Calculated properties

8-formula-unit cell of α-PbO₂-phase TiO₂ containing 1 Ga and 1 Ta in place of Ti atoms, lowest-energy configuration found, zero stress | HSE06 on r²SCAN+rVV10 geometries (remark: the same calculation in r2SCAN+rVV10 missed its lab check; these methods wrongly put other TiO2 phases below rutile; the α-PbO2-type cell's phonons weren't tested) | relative phase energy E − E(rutile): -11.6 meV per formula unit
α-PbO2-type TiO2 with 2 In for Ti and 2 Ta for Ti in 8 formula units, lowest arrangement found, stress-free | r²SCAN+rVV10 (remark: this method missed its lab check; these methods wrongly put other TiO2 phases below rutile; the α-PbO2-type cell's phonons weren't tested) | relative phase energy E − E(rutile): -100.7 meV per formula unit
brookite TiO₂ with 1 Ba substituting for Ti and 1 O vacancy per 8 formula units, lowest-energy configuration found, zero stress | PBEsol (remark: the same calculation in r2SCAN+rVV10 missed its lab check; the rutile cell is partly reconstructed; the brookite cell is probably only metastable; the brookite cell is partly reconstructed; these methods wrongly put other TiO2 phases below rutile; the brookite cell's phonons weren't tested) | relative phase energy E − E(rutile): -27.9 meV per formula unit
N-substituted anatase TiO₂ with 2 of the O atoms replaced and 1 removed in every 8 formula units, lowest-energy configuration found, zero stress | r²SCAN+rVV10 (remark: this method missed its lab check; these methods wrongly put other TiO2 phases below rutile) | relative phase energy E − E(rutile): -70.5 meV per formula unit
(Ba, Ta) co-doped anatase TiO₂ (1 Ba_Ti + 2 Ta_Ti in 8 f.u.), lowest-energy configuration found, zero stress | PBEsol (remark: the same calculation in r2SCAN+rVV10 missed its lab check; the rutile cell is probably only metastable; the rutile cell is partly reconstructed; these methods wrongly put other TiO2 phases below rutile) | relative phase energy E − E(rutile): -121.1 meV per formula unit
α-PbO2-type TiO2 with 2 Mg for Ti and 2 O vacancies in 8 formula units, lowest-energy configuration found, zero stress | PBEsol (remark: the same calculation in r2SCAN+rVV10 missed its lab check; the rutile cell is probably only metastable; the α-PbO2-type cell is probably only metastable; the α-PbO2-type cell is partly reconstructed; these methods wrongly put other TiO2 phases below rutile; the α-PbO2-type cell's phonons weren't tested) | relative phase energy E − E(rutile): -61.4 meV per formula unit
α-PbO₂-type TiO₂ with 1 Zn substituted for Ti and 1 O vacancy per 12 formula units, lowest-energy configuration found, zero stress | PBEsol (remark: the same calculation in r2SCAN+rVV10 missed its lab check; these methods wrongly put other TiO2 phases below rutile; the α-PbO2-type cell's phonons weren't tested) | relative phase energy E − E(rutile): 3.0 meV per formula unit
brookite TiO₂ with 2 Ga substituting for Ti and 1 O vacancy per 16 formula units, lowest-energy configuration found, zero stress | r²SCAN+rVV10 (remark: this method missed its lab check; these methods wrongly put other TiO2 phases below rutile; the brookite cell's phonons weren't tested) | relative phase energy E − E(rutile): -4.7 meV per formula unit
anatase TiO₂ supercell of 16 formula units with 1 Ta substituting for Ti and 1 N for O, lowest-energy configuration found, zero stress | LDA (remark: the same calculation in r2SCAN+rVV10 missed its lab check; these methods wrongly put other TiO2 phases below rutile) | relative phase energy E − E(rutile): -37.8 meV per formula unit
Ce-substituted anatase TiO₂ (2 Ce on Ti sites per 8 formula units), quasi-random site occupation (one cell), zero-stress geometry | r²SCAN+rVV10 (remark: this method missed its lab check; the rutile cell is partly reconstructed; the anatase cell is partly reconstructed; these methods wrongly put other TiO2 phases below rutile) | relative phase energy E − E(rutile): -110.3 meV per formula unit
8-formula-unit cell of α-PbO₂-phase TiO₂ containing 4 In and 4 Sb in place of Ti atoms, lowest-energy configuration found, zero stress | HSE06 on r²SCAN+rVV10 geometries (remark: the same calculation in r2SCAN+rVV10 missed its lab check; these methods wrongly put other TiO2 phases below rutile; the α-PbO2-type cell's phonons weren't tested) | relative phase energy E − E(rutile): -8.2 meV per formula unit
lead-doped TiO₂ anatase (1 Pb in place of titanium and 1 vacant oxygen site in 16 formula units), lowest-energy configuration found, zero stress | PBEsol (remark: the same calculation in r2SCAN+rVV10 missed its lab check; the rutile cell is partly reconstructed; the rutile cell can't hold a distortion that may lower it; these methods wrongly put other TiO2 phases below rutile) | relative phase energy E − E(rutile): -55.9 meV per formula unit
dysprosium-doped TiO₂ anatase (2 Dy in place of titanium and 1 vacant oxygen site in 12 formula units), lowest-energy configuration found, zero stress | PBEsol (remark: the same calculation in r2SCAN+rVV10 missed its lab check; the rutile cell is partly reconstructed; the rutile cell can't hold a distortion that may lower it; the anatase cell is partly reconstructed; these methods wrongly put other TiO2 phases below rutile) | relative phase energy E − E(rutile): -70.5 meV per formula unit
baddeleyite-type TiO2 with 2 Zr for Ti in 8 formula units, one quasi-random cell, stress-free | r²SCAN+rVV10 (remark: not checked against measurements; these methods wrongly put other TiO2 phases below rutile; the baddeleyite-type cell's phonons weren't tested) | relative phase energy E − E(rutile): 6.8 meV per formula unit
Sc/F co-substituted TiO₂ (α-PbO₂ type, 8 f.u., 2 Sc replacing Ti and 2 F replacing O), lowest-energy configuration found, zero stress | r²SCAN+rVV10 (remark: this method missed its lab check; these methods wrongly put other TiO2 phases below rutile; the α-PbO2-type cell's phonons weren't tested) | relative phase energy E − E(rutile): -32.5 meV per formula unit
α-PbO₂-type TiO₂ with 1 Mg substituted for Ti and 1 O vacancy per 8 formula units, lowest-energy configuration found, zero stress | r²SCAN+rVV10 (remark: this method missed its lab check; these methods wrongly put other TiO2 phases below rutile; the α-PbO2-type cell's phonons weren't tested) | relative phase energy E − E(rutile): 5.6 meV per formula unit
(Dy, Ta) co-doped anatase TiO₂ (1 Dy_Ti + 1 Ta_Ti in 8 f.u.), lowest-energy configuration found, zero stress | HSE06 on r²SCAN+rVV10 geometries (remark: the same calculation in r2SCAN+rVV10 missed its lab check; these methods wrongly put other TiO2 phases below rutile) | relative phase energy E − E(rutile): -104.1 meV per formula unit
brookite cell of 16 TiO₂ units with silicon on 1 of its titanium sites, at zero stress | PBEsol (remark: the same calculation in r2SCAN+rVV10 missed its lab check; these methods wrongly put other TiO2 phases below rutile; the brookite cell's phonons weren't tested) | relative phase energy E − E(rutile): -34.5 meV per formula unit
8-formula-unit cell of α-PbO₂-phase TiO₂ containing 1 Gd and 1 Ta in place of Ti atoms, lowest-energy configuration found, zero stress | r²SCAN+rVV10 (remark: this method missed its lab check; the α-PbO2-type cell is partly reconstructed; these methods wrongly put other TiO2 phases below rutile; the α-PbO2-type cell's phonons weren't tested) | relative phase energy E − E(rutile): -119.2 meV per formula unit
Zr-substituted anatase TiO₂ (1 Zr on Ti sites per 16 formula units), at zero stress | LDA (remark: the same calculation in r2SCAN+rVV10 missed its lab check; these methods wrongly put other TiO2 phases below rutile) | relative phase energy E − E(rutile): -34.6 meV per formula unit
(Al, Sb) co-doped anatase TiO₂ (1 Al_Ti + 1 Sb_Ti in 8 f.u.), lowest-energy configuration found, zero stress | PBEsol (remark: the same calculation in r2SCAN+rVV10 missed its lab check; these methods wrongly put other TiO2 phases below rutile) | relative phase energy E − E(rutile): -7.5 meV per formula unit
(Zn, Sb) co-doped anatase TiO₂ (1 Zn_Ti + 2 Sb_Ti in 8 f.u.), lowest-energy configuration found, zero stress | r²SCAN+rVV10 (remark: this method missed its lab check; these methods wrongly put other TiO2 phases below rutile) | relative phase energy E − E(rutile): 109.7 meV per formula unit
α-PbO2-type TiO2 with 1 Ga for Ti and 1 P for Ti in 8 formula units, lowest arrangement found, stress-free | PBEsol (remark: the same calculation in r2SCAN+rVV10 missed its lab check; the α-PbO2-type cell is partly reconstructed; these methods wrongly put other TiO2 phases below rutile; the α-PbO2-type cell's phonons weren't tested) | relative phase energy E − E(rutile): 0.3 meV per formula unit
yttrium-doped TiO₂ anatase (2 Y in place of titanium and 1 vacant oxygen site in 16 formula units), lowest-energy configuration found, zero stress | HSE06 on r²SCAN+rVV10 geometries (remark: the same calculation in r2SCAN+rVV10 missed its lab check; the rutile cell is partly reconstructed; the rutile cell can't hold a distortion that may lower it; the anatase cell is probably only metastable; these methods wrongly put other TiO2 phases below rutile) | relative phase energy E − E(rutile): -77.3 meV per formula unit
In/Cl co-substituted TiO₂ (α-PbO₂ type, 8 f.u., 2 In replacing Ti and 2 Cl replacing O), lowest-energy configuration found, zero stress | LDA (remark: the same calculation in r2SCAN+rVV10 missed its lab check; the α-PbO2-type cell is partly reconstructed; these methods wrongly put other TiO2 phases below rutile; the α-PbO2-type cell's phonons weren't tested) | relative phase energy E − E(rutile): 30.4 meV per formula unit
anatase-phase TiO₂ with 4 Ga substituted for Ti and 2 O atoms removed in a cell of 8 formula units, lowest-energy configuration found, zero stress | HSE06 on r²SCAN+rVV10 geometries (remark: the same calculation in r2SCAN+rVV10 missed its lab check; the rutile cell is probably only metastable; the anatase cell is probably only metastable; the anatase cell is partly reconstructed; these methods wrongly put other TiO2 phases below rutile) | relative phase energy E − E(rutile): -226.7 meV per formula unit
(Mg, H) co-doped anatase TiO₂ (1 Mg_Ti + 2 H_i in 16 f.u.), lowest-energy configuration found, zero stress | HSE06 on r²SCAN+rVV10 geometries (remark: the same calculation in r2SCAN+rVV10 missed its lab check; the rutile cell can't hold a distortion that may lower it; these methods wrongly put other TiO2 phases below rutile) | relative phase energy E − E(rutile): -60.0 meV per formula unit
α-PbO₂-type TiO₂ with 1 Be substituted for Ti and 1 O vacancy per 12 formula units, lowest-energy configuration found, zero stress | HSE06 on r²SCAN+rVV10 geometries (remark: the same calculation in r2SCAN+rVV10 missed its lab check; these methods wrongly put other TiO2 phases below rutile; the α-PbO2-type cell's phonons weren't tested) | relative phase energy E − E(rutile): 10.1 meV per formula unit
anatase TiO2 with 1 Te for Ti in 16 formula units, stress-free | PBEsol (remark: the same calculation in r2SCAN+rVV10 missed its lab check; these methods wrongly put other TiO2 phases below rutile) | relative phase energy E − E(rutile): -35.5 meV per formula unit
Ge-substituted α-PbO₂-type TiO₂ (2 Ge_Ti per 8 f.u.), quasi-random site occupation (one cell), zero-stress geometry | PBEsol (remark: the same calculation in r2SCAN+rVV10 missed its lab check; these methods wrongly put other TiO2 phases below rutile; the α-PbO2-type cell's phonons weren't tested) | relative phase energy E − E(rutile): -31.9 meV per formula unit
neodymium-doped TiO₂ anatase (2 Nd in place of titanium and 1 vacant oxygen site in 16 formula units), lowest-energy configuration found, zero stress | HSE06 on r²SCAN+rVV10 geometries (remark: the same calculation in r2SCAN+rVV10 missed its lab check; the rutile cell is partly reconstructed; the rutile cell can't hold a distortion that may lower it; these methods wrongly put other TiO2 phases below rutile) | relative phase energy E − E(rutile): -94.8 meV per formula unit
8-formula-unit cell of α-PbO₂-phase TiO₂ containing 2 Ga and 1 Mo in place of Ti atoms, lowest-energy configuration found, zero stress | LDA (remark: the same calculation in r2SCAN+rVV10 missed its lab check; these methods wrongly put other TiO2 phases below rutile; the α-PbO2-type cell's phonons weren't tested) | relative phase energy E − E(rutile): -41.2 meV per formula unit